Calculations on ordered Mg0.625Zn0.375Se [R3m] with MACE-MPA-0+D3(BJ) (machine-learned potential) yield a compression modulus of 74 GPa.

With GGA-PBE, we obtain for ordered In0.5Ga0.5Sb [P3m1] a compression modulus of 39 GPa.

Calculations on CsBaI3 [Pm-3m] with GGA-PBEsol yield a compression modulus of 13 GPa.

Calculations on InAlO3 [R32] with MACE-MPA-0+D3(BJ) (machine-learned potential) yield a compression modulus of 194 GPa.

With GGA-PBEsol, we obtain for KV2O5 [Pmmn] a compression modulus of 43 GPa.

Calculations on Zn7S4Se3 [R3m] with optB88-vdW yield a compression modulus of 66 GPa.

With r²SCAN, we obtain for SnS [Fm-3m] (with the lattice vectors of PbS) a compression modulus of 41 GPa. Experimentally, unstrained SnS (alpha) has a bulk modulus of 36.6 GPa.

Calculations on Pd2Co3 [I4/mmm] with EAM (force field) yield a compression modulus of 187 GPa.

With EAM (force field), we obtain for PdNi5 [P-6m2] a compression modulus of 150 GPa.

Calculations on Mg2LaPt9 [R-3m] with PET-OMat-S (machine-learned potential) yield a compression modulus of 161 GPa.

With PET-MAD-S 1.6 (machine-learned potential), we obtain for CaSnNCl [R3m] a compression modulus of 30 GPa.

With PET-OMAD-S (machine-learned potential), we obtain for MgZrOs2C4 [P4mm] a compression modulus of 210 GPa.